compound; symmetry; system; theory; result
K2BaO2; #164; -; r2SCAN; E_f -1.76 eV atom⁻¹
YSc2O4; #6; (20-1)-oriented surface; r2SCAN; surface energy per unit area 1.23 J m-2
Ba8Pt3Ag; R-3m; -; Eliashberg theory (on r²SCAN's linear response, with PBEsol's spin-orbit correction); "Sommerfeld coefficient γ (r2SCAN, SOC-corrected where applicable) 22.59 mJ/(mol K²); anisotropic Migdal–Eliashberg critical temperature Tc (r²SCAN, SOC-corrected where applicable) 0.0 K; λ 0.21; superconducting Tc within the isotropic approximation to Eliashberg theory 0.0 K; λ × mean-squared phonon energy from r2SCAN (SOC correction included, if any) 11 meV²; ω_log (r2SCAN, with any SOC correction) 5.9 meV"
BiSc3Te2; #71; -; the Boltzmann equation for a metal (on r²SCAN's electron-phonon coupling, with PBEsol's spin-orbit correction); "conduction-electron mean free path at 300 K calculated with r2SCAN plus any correction for spin-orbit interaction 3.7 nm; r2SCAN electron-phonon resistivity at 300 K, SOC-corrected where applicable 43.05 μΩ-cm; r2SCAN resistivity of a square wire of width 8 nm at 300 K, including any spin-orbit correction 50.4 μΩ-cm; τ_Drude(300 K) 6.82 fs; r2SCAN electrical resistivity anisotropy ratio (max/min, including any SOC correction) 1.14; r2SCAN electron-phonon resistivity at 300 K in the lowest-resistivity direction, including any SOC correction 40.66 μΩ-cm"
HgAs2; #194; -; r2SCAN; V/N 28.1 Å3/atom
Pt3Cu4Zn; Immm; -; Ziman's formula (on r²SCAN's electron-phonon coupling, with PBEsol's spin-orbit correction); temperature coefficient of the phonon-limited resistivity at 300 K (r2SCAN, with any spin-orbit correction) 0.351 % per K
Sc4GeTe3; #65; -; r²SCAN+rVV10; "G 44 GPa; Young's modulus E 110 GPa"
Ta2Nb10RhAu3; #47; -; r2SCAN; computed electronic band gap 0.00 eV
Cd2ZnO3; #44; -; HSE06 with spin-orbit coupling where it matters, averaged at 300 K, over all directions; ⟨mh*⟩ (HSE06) 1.66 mₑ
Mg2InN; P63/mmc; -; Boltzmann equation in the hybrid HSE06; "proportion of lattice thermal conductivity due to interband phonon tunnelling at 300 K (Boltzmann transport, HSE06) 1.02 %; mode-averaged phonon linewidth normalized by frequency at 300 K with the HSE06 hybrid functional 3.6 %"
Sr3Mo2O7; C2/c; -; r²SCAN+U with independent particles and r²SCAN+U's gap, at long wavelengths; "long-wavelength birefringence in the independent-particle approximation 0.333; static refractive index in the independent-particle approximation 2.38"
MnFe3; #223; (221)-oriented surface; r2SCAN; surface energy per unit area 2.47 J m-2